Simulation summary

ZnTe, tantalum interstitial defect; r2SCAN+rVV10 with HSE06 band edges; emission width at 300 K (hole capture at charge +1): 0.27 eV